Simulation summary

The reaction HCl(g) → Cl(surface) + 1/2 H2(g) on initially bare Al(100), after adsorbing 12.6 Cl per nm² (1.27 nm² cell) was studied in r²SCAN+rVV10 (remark: this method missed its lab check; a rebuilt layer, which a real surface needn't reach), where its mean reaction energy between zero coverage and this coverage equals -1.44 eV. Within r²SCAN+rVV10, a Cl atom (in Cl5W; bonded to W) of reacted WCl6 (split into Cl5W (on Rh) and Cl (on Rh)) on bare Rh(111) slab (coverage 1.01 × 10¹⁴ cm⁻²) (remark: other products may be lower) is found to have a chlorine–tungsten bond length of 2.34 angstrom and a vertical position with respect to the top non-H surface atom prior to adsorption of 4.4 angstrom. Within HSE, a Ti substitutional on Zr (TiZr) in monoclinic zirconium(IV) oxide (charge +1, spin 1/2, about C1 symmetry, nucleus: O with 3 Zr at 2.04 to 2.17 Å, 2.77 Å from the atom with the most spin) (remark: a lower, rearranged state exists) is found to have an isotropic ¹⁷O hyperfine constant A_iso of -5.46 MHz, an anisotropic part b of the ¹⁷O hyperfine interaction (A∥ = a_iso + 2b) of -5.78 MHz, a ¹⁷O quadrupole coupling constant of 0.78 MHz, an EFG asymmetry (Vxx − Vyy)/Vzz of 0.43, a spin-up minus spin-down electron count in the atom's Voronoi cell of 0.032 electrons and an integrated s spin density inside the atomic PAW sphere of 0.001 electrons. Within rev-vdW-DF2, SiBr2 adsorbed on Si-terminated hexagonal MoSi2(10-11) (remark: this method missed its lab check on binding energies; some starts fell apart, so it may be short-lived) is found to have a free energy of adsorption with harmonic vibrational contributions at 200 °C and 10 Pa of -1.10 eV, a free energy of adsorption with harmonic vibrational contributions at 300 °C and 10 Pa of -0.84 eV and a free energy of adsorption with harmonic vibrational contributions at 400 °C and 10 Pa of -0.57 eV. P21/c ZrO2 co-doped with 12.5% Al and 6.25% Ge on the cation sublattice, charge-compensated by vacancies on 3.12% of O sites (zero stress, one Zr26Al4Ge2O62 special quasirandom structure (SQS)) was studied in HSE06 on r²SCAN+rVV10 geometries (remark: not checked against measurements), where its theoretical bandgap (counting any defect levels) equals 5.01 eV. normal In-O bond near the interface of a-HfO2 on a-InGaZn4O7 (0.7 Å into the amorphous InGaZn4O7 from interface 2, total charge 0, reaction: among the atoms of In-O + HF, a step that breaks Ga-F, Zn-O, Zn-O, Zn-O, O-Hf, Hf-O, Hf-O and O-H and forms Zn-F, Zn-O, Zn-O, O-Hf, O-Hf, Hf-O, Hf-O and O-H) was studied in HISS (remark: one path at one site in one model; an end point may not be fully relaxed; may include a change elsewhere in the stack; not checked against measurements), where its ΔEIS vs. neutral site + HF(g) equals -0.83 eV and its final-state energy relative to the isolated neutral site and gas-phase HF equals -0.73 eV. Within CCSD(T)//ωB97X-D3(BJ), gaseous GeMe2F (name: fluorodimethylgermanium) (remark: not checked against measurements) is found to have a vertical ionization potential of 8.18 eV, an adiabatic ionisation energy of 7.04 eV, an EA_v of 1.10 eV, an adiabatic electron affinity (EA_a) of 1.78 eV and an E(neutral) − E(anion) at the anion's equilibrium geometry of 2.33 eV. InMe3 adsorbed on Si(100)-(2×1), with one H on each dimer atom (intact molecule, surface coverage 0.85 nm^-2) was studied in r²SCAN+rVV10 (remark: at best metastable, as a reacted form is lower in r2SCAN+rVV10), where its surface deformation energy equals 0.02 eV, its E(adsorbate in adsorbed geometry) − E(relaxed free adsorbate) equals 0.01 eV, its interaction energy of the strained adsorbate and surface in the distortion/interaction analysis equals -0.53 eV and its nonlocal dispersion component of E_ads equals -0.31 eV. A C atom (in C4H9AlO; bonded to 3 H and C; one of 2 alike) of the adsorbed product of the step O-AlMe(OiPr)* + H → O-Al(OiPr)(CH2)* + H2 (earlier: AlMe2(OiPr) monomer binds at O-H and loses Me as CH4) on α-cristobalite SiO2(101) with 4.9 Q³ silanols/nm² (coverage 0.61 × 10¹⁴ cm⁻²) was studied in PBEsol ΔSCF on r²SCAN+rVV10 geometries (remark: not checked against measurements; the product may have lower forms), where its C 1s binding energy shift relative to C bonded to 3 H and C in gas-phase AlMe2(OiPr) equals -0.44 eV. the reaction WOF3* → WOF2* + F* on Si-terminated tetragonal WSi2(112) was studied in RPBE//rev-vdW-DF2 (remark: no saddle, as the path falls straight to the products; the top lies below the separated reactants or products), where its maximum energy along the proposed reaction path, relative to the adsorbed reactant equals -0.11 eV. Within HSE06 on r²SCAN geometries, an O atom (bonded to 2 Ga and 1 Zn at 1.84 to 1.95 Å) in reduced-density amorphous InGaZnO4 (ρ = 5.24 g cm⁻³) (non-defective cell, melt-quench realization 3) (remark: such values missed their lab check; a learned potential made the glass) is found to have an electric quadrupole coupling constant C_Q of the O-17 nucleus of 5.72 MHz. Within PBEsol ΔSCF on HSE06 geometries, a Si atom (bonded to 3 O at 1.62 to 1.64 Å and 1 Si at 2.27 Å; 3.6 Å from the defect's centre; 1.4 Å into the amorphous SiO2 from the interface) at an O vacancy with added F (charge -1; 1.6 Å into the amorphous HfO2 from the interface) in a stack of a-HfO2-coated a-SiO2 (remark: atoms' shifts narrowly missed their lab check; one small model of the interface; includes a wider rearrangement of the stack; atoms move off their sites; the frozen core made Si's shifts 12% too large in test molecules) is found to have a Si 2p chemical shift from the average binding energy in the bulk-like region of the amorphous SiO2 in the absence of the defect of -1.47 eV, an initial-state contribution to the Si 2p core-level shift relative to the mean line position inside defect-free amorphous SiO2 of -0.91 eV and a final-state term in ΔEB(Si 2p), taking the interior mean of the defect-free amorphous SiO2 as zero of -0.56 eV. A Ga atom (bonded to 4 O at 1.81 to 1.92 Å) in non-crystalline In–Ga–Zn oxide with [In]:[Ga]:[Zn] = 4:2:3 (non-defective cell, melt-quench realization 5) was studied in HSE06 on r²SCAN geometries (remark: such values missed their lab check; a learned potential made the glass), where its ⁷¹Ga C_Q equals -20.4 MHz. Within CCSD(T)//ωB97X-D3(BJ), the gas-phase dissociative ionization e⁻ + HfCl3(SMe) → HfCl2(SMe) + Cl⁺ + 2 e⁻ (remark: not checked against measurements) is found to have a 0 K thermochemical threshold energy of 18.19 eV. Within r²SCAN, the bcc Mo(110) / Ti-terminated C49 TiSi2(010) junction (layers bottom-up, 9:5 surface cells, max. strain 1.5%, close-packed directions parallel) (remark: an idealized interface) is found to have an interlayer separation at the Mo/TiSi2 interface, Mo underneath of 2.30 angstrom, a shortest cross-interface Mo-Si distance, bottom Mo to top TiSi2 of 2.56 angstrom and a shortest cross-interface Mo-Ti distance, bottom Mo to top TiSi2 of 2.66 angstrom. Within GGA-PBEsol, diffusion of the Mn_Ir-V_Ir complex in fcc iridium [Fm-3m, No. 225] (path: the lowest for long-range travel) (remark: a rival form or path lies close; it may have changed its form; this method missed its lab check) is found to have a diffusion barrier with -2% equibiaxial strain applied in the (111) plane (most favourable orientation) of 2.522 eV and a diffusion barrier with +2% equibiaxial strain applied in the (111) plane (most favourable orientation) of 2.196 eV. P substituting for Al at the Σ11 (113)[1-10] symmetric tilt grain boundary in L12 Al3Sc (0.9 solute atoms per nm²) was studied in PBEsol + Landauer transport (remark: the same calculation in r2SCAN missed its lab check on pure metals' clean boundaries; may not be converged), where its ΔγGB (specific resistance change from the clean GB) equals -0.070 fΩ m², its RA product equals 1.65 fΩ m², its mean electron reflection probability equals 48.7 % and its ballistic Landauer conductance per unit area equals 0.2950 ×10¹⁵ S/m². Within GGA-PBEsol, hcp Ru (11-23)[1-100] symmetric tilt grain boundary containing Ta (1 solute atom per 0.83 nm²) (remark: only its sign in r2SCAN was checked against measurements) is found to have a Δ(2γ_int) per solute atom in the Rice-Wang model, solute in the as-cleaved position (negative = embrittling) of 0.48 eV. wz-AlN:Mg,Si with 16.7% Mg and 16.7% Si as percentages of all cation sites ((0001) thin film under +2% biaxial strain, one quasirandom Al32Mg8Si8N48 supercell) was studied in GGA-PBEsol (remark: the same calculation in r2SCAN+rVV10 missed its lab check), where its optical dielectric constant normal to the c-axis equals 4.67 and its electronic dielectric constant along [0001] equals 4.85. Within r²SCAN+rVV10, a (10-10) slab in vacuum with 6 cation layers cleaved from bulk wurtzite ZnO (space group P6_3mc) (under -2% biaxial strain, clean surfaces) (remark: not checked against measurements; the k-mesh can miss a band edge) is found to have a mean IE of the two faces of 5.89 eV, an electron affinity E_vac − EC (avg. of both sides) of 4.85 eV and a theoretical bandgap (counting any surface states) of 1.04 eV. Within r²SCAN+rVV10, In(CH3)3 adsorbed on the clean GaN(10-10) surface (intact molecule, surface coverage 1.01 nm^-2) (remark: not checked against measurements; at best metastable, as a reacted form is lower in r2SCAN+rVV10) is found to have an energy of adsorption, negative when adsorption is favorable of -1.82 eV. An inhibitor layer of acetic acid (bound by AcOH + OH* → C2H3O2* + H2O) on amorphous Al2O3 with 7.2 OH per nm² (1.11 nm² cell) was studied in rev-vdW-DF2//r²SCAN+rVV10 (remark: r2SCAN+rVV10 missed its lab check on layers' densities and losses; one patch of a glass that a learned potential made; the full layer is unfavourable at 200 °C and 100 Pa; the slab has a lower form), where its saturation coverage θ_sat (filled until no sites remain or further molecules gain over 1.1 eV less than the first) equals 5.4 molecules per nm². the polar dissociation of an isolated GeCl3(OSiH3) molecule to GeCl2(OSiH3)⁺ and Cl⁻ by electron impact was studied in r²SCAN-D4//ωB97X-D3(BJ) (remark: not checked against measurements), where its 0 K thermochemical threshold energy equals 8.43 eV. Within DD-PBE0, one F atom replacing one O atom in amorphous In-Ga-Zn oxide (In:Ga:Zn atomic ratio 1:3:6) (O site originally coordinated by two Ga at 1.87 and 1.95 Å and two Zn at 1.99 and 2.33 Å) (remark: a learned potential made the glass; not checked against measurements; one site in one model) is found to have a V_O filling energy per ½F2 (charge 0 vacant, +1 occupied, εF at the CBM, negative if energy is released) of -3.91 eV and a V_O filling energy per ½F2 (charge +2 vacant, +1 occupied, εF at the CBM, negative if energy is released) of -4.83 eV. Within ωB97M-V/SMD//B3LYP-D4 with no outer waters, aqueous [MgF(OH)(H2O)4] (distorted octahedral, singlet) is found to have an E(HOMO) of -9.930 eV, a LUMO eigenvalue (state may have diffuse character) of 0.539 eV, a ΔG_solv (implicit solvent) of -181.1 kJ mol⁻¹ and a dipole moment μ of 8.52 D. Within ωB97M-V/C-PCM//B3LYP-D4, aqueous Si-N bond scission in Si(NH2)F2-NH2 (a cluster representing silicon nitride) by HF in the presence of H3O⁺ (associative mechanism, 3 additional explicit waters, preformed etchant complex at 1 mol/L) (remark: this method missed its lab check) is found to have a ΔG of the reactant complex vs. separated reactants (25 °C) of 8.8 kJ mol⁻¹, a Gibbs free energy of the first intermediate (adduct) relative to the separated reactants at 25 °C of -56.6 kJ mol⁻¹, a free energy of intermediate 2 (an adduct) with respect to the isolated reactants at 25 °C of -60.0 kJ mol⁻¹, a Gibbs free energy of the third intermediate (adduct) relative to the separated reactants at 25 °C of -98.8 kJ mol⁻¹, a free-energy change at 25 °C on going from the isolated reactants to the third transition state (formation of the Si-O bond) of -94.9 kJ mol⁻¹ and a ΔG of adduct intermediate IM4 with respect to the separate reactants at 25 °C of -150.9 kJ mol⁻¹. Within r²SCAN, an O atom (bonded to 3 In; 3.18 Å from the defect) at an O vacancy holding two H (charge +2; as one H on metal and a hydroxyl; the missing O was bonded to 3 In and 1 Zn; nearest metals In at 2.0 Å, In at 2.5 Å, In at 2.6 Å, Zn at 2.6 Å and In at 3.6 Å) in non-crystalline In–Ga–Zn oxide with [In]:[Ga]:[Zn] = 5:1:3 (remark: not checked against measurements; a learned potential made the glass; without the cell's charged background, about 0.2 eV higher per unit of positive charge; with the core hole its sign may differ) is found to have an initial-state O 1s core-level binding energy shift relative to the O average in the defect-free film of -0.01 eV and an initial-state O 1s core-level binding energy shift relative to the same atom in the defect-free structure of 0.15 eV. Within HSE06 on r²SCAN geometries, a Zn atom (bonded to 4 O; 3.66 Å from the defect) at an O vacancy holding one H (charge -1; as H on metal; the missing O was bonded to 1 In and 2 Ga; nearest metals Ga at 1.9 Å, In at 2.0 Å, Ga at 2.7 Å, Zn at 3.1 Å and Zn at 3.3 Å) in non-crystalline In–Ga–Zn oxide with [In]:[Ga]:[Zn] = 2:1:1 (remark: such values missed their lab check; a learned potential made the glass; it may ionize in a larger cell; metals trap two of the electrons, and in HSE06 such forms are almost never as stable as charge +1) is found to have a C_Q (e²qQ/h) of ⁶⁷Zn of -23.7 MHz. A defect pair of a Sn substitutional on Hf and F in an interstitial position (Sn_Hf–F_i) in monoclinic hafnium(IV) oxide (charge -1, atom: O with 2 Hf at 2.04 to 2.05 Å and 1 Sn at 2.15 Å, 2.2 Å from the defect) was studied in r²SCAN ΔSCF (remark: such values missed their lab check), where its O 1s core-level shift relative to the same site in the perfect crystal equals -0.35 eV, its O 1s XPS chemical shift vs. the mean of all oxygen sites in the defect-free crystal equals -0.59 eV, its O 1s BE shift due to initial-state effects, relative to the same lattice site in the pristine bulk equals -0.31 eV and its core-hole screening component of the oxygen 1s XPS chemical shift vs. the same crystallographic site in the defect-free crystal equals -0.04 eV. A B substitutional on O (BO) in cassiterite (tin(IV) oxide) was studied in HSE06 + a hydrogenic model with r²SCAN's band mass (remark: the host's gap may be too narrow), where its (3+/2+) defect level above the top of the valence band equals 2.64 eV, its (3+/2+) defect level below the bottom of the conduction band equals 0.22 eV, its (2+/+) defect level above the top of the valence band equals 2.76 eV, its (2+/+) defect level below the bottom of the conduction band equals 0.10 eV, its (+/0) defect level above the top of the valence band equals 2.84 eV and its (+/0) defect level below the bottom of the conduction band equals 0.03 eV. Within HISS, an O vacancy near the interface of amorphous ZrO2 on amorphous Al2O3 (5.2 Å into the amorphous Al2O3 from interface 2, at a site bonded to 3 Al) (remark: one site in one model; shallow levels aren't counted; a lower structure may be missing) is found to have an energetically favored charge state with the Fermi level at the top of the valence band of amorphous ZrO2 of 2 e and a charge state of lowest formation energy at the conduction band minimum of amorphous ZrO2 of 0.00 e. Within r²SCAN with spin–orbit coupling + Boltzmann transport with a constant mean free path, LuCoGa5 [P4/mmm] (r2SCAN structure) (remark: not checked against measurements) is found to have a transverse Lorentz-force magnetoresistance Δρ/ρ (mean over three axes, B × MFP = 100 T nm) of 1.4 %, a transverse Lorentz-force magnetoresistance Δρ/ρ (mean over three axes, B × MFP = 1000 T nm) of 38 %, a relative resistivity change from orbital motion in a longitudinal magnetic field, averaged over three axes at Bℓ = 100 T nm of 0.36 % and a relative resistivity change from orbital motion in a longitudinal magnetic field, averaged over three axes at Bℓ = 1000 T nm of 8.9 %.